First-principles data

AuBaSb (space group P6_3/mmc), n-type carriers / r2SCAN with spin–orbit coupling (remark: The undoped crystal's own electrons and holes change the coefficient by 10 μV/K or more up to 10¹⁹ per cm³ at 300 K, up to 10²⁰ at 600 K and up to 10²⁰ at 900 K, and the second set's often at heavier doping and lower temperature too. Those values, of which some even have their sign reversed, hang on the overlap, and on giving electrons and holes the same relaxation time. r2SCAN can close a real gap) / 600 K Seebeck coefficient when doped to 1e+18 carriers per cubic centimeter: -8 μV K⁻¹ / 600 K Seebeck coefficient when doped to 1e+19 carriers per cubic centimeter: -13 μV K⁻¹ / 600 K Seebeck coefficient when doped to 1e+20 carriers per cubic centimeter: -60 μV K⁻¹ / 600 K Seebeck coefficient when doped to 1e+21 carriers per cubic centimeter: -61 μV K⁻¹
Ba3Tb2O5Cl2 (space group I4/mmm), electrons / HSE06 / 600 K Seebeck coefficient when doped to 1e+18 carriers per cubic centimeter: -538 μV K⁻¹ / 600 K Seebeck coefficient when doped to 1e+19 carriers per cubic centimeter: -342 μV K⁻¹ / 600 K Seebeck coefficient when doped to 1e+20 carriers per cubic centimeter: -158 μV K⁻¹ / 600 K Seebeck coefficient when doped to 1e+21 carriers per cubic centimeter: -50 μV K⁻¹